First-principles data

1T-NbTe₂ (-1.5% [11̄00] uniaxial strain) was studied in HSE06+D3(BJ), where its frequency of the lowest Γ-point optical mode (negative values denote imaginary frequencies) equals 122.0 cm-1. Within HSEsol, NbIn₂ [P4/mmm] is found to have a frequency of the lowest Γ-point optical mode (negative values denote imaginary frequencies) of 67.42 cm-1. Within MACE-MPA-0 (machine-learned potential), LaNi₄Zn [Cmmm] (at the lattice parameters of LaPd₄Zn) is found to have a frequency of the lowest Γ-point optical mode (negative values denote imaginary frequencies) of -43.23 cm-1. SrHgSi [P63/mmc] (+2.4% uniaxial strain along [0001]) was studied in SOGGA, where its frequency of the lowest Γ-point optical mode (negative values denote imaginary frequencies) equals 49.41 cm-1. Within DFT-PBEsol, MgCd₂Zn₃Te₆ [P3m1] is found to have a frequency of the lowest Γ-point optical mode (negative values denote imaginary frequencies) of 20.03 cm-1. Within HISS, CrB-type ScSi [Cmcm] (-1% uniaxial strain along [010]) is found to have a frequency of the lowest Γ-point optical mode (negative values denote imaginary frequencies) of 200.9 cm-1. ScZr₂Mg [I4̄m2] was studied in hybrid DFT (HSE06), where its frequency of the lowest Γ-point optical mode (negative values denote imaginary frequencies) equals 64.77 cm-1. K₂CdSiS₄ [I4̄2m] was studied in DFT-PBEsol, where its frequency of the lowest Γ-point optical mode (negative values denote imaginary frequencies) equals 75.57 cm-1, its average ε∞ equals 4.622, its long-wavelength index of refraction (isotropic average) equals 2.150 and its extraordinary minus ordinary refractive index equals 0.277. Within WC, TaNi₂Si₂ [I4/mmm] is found to have a frequency of the lowest Γ-point optical mode (negative values denote imaginary frequencies) of 132.8 cm-1. GdPd2In [Fm-3m] (+1% biaxial strain in the (001) plane) was studied in PET-OMat-S (machine-learned potential), where its frequency of the lowest Γ-point optical mode (negative values denote imaginary frequencies) equals 49.97 cm-1. corundum-type V₂O₃ [R3̄c] (+2.4% uniaxial deformation along [0001], cell otherwise fixed) was studied in DFT (r2SCAN), where its frequency of the lowest Γ-point optical mode (negative values denote imaginary frequencies) equals 185.2 cm-1. Within DFT-PBEsol, LiBaScP2 [I-4m2] is found to have a frequency of the lowest Γ-point optical mode (negative values denote imaginary frequencies) of 75.38 cm-1.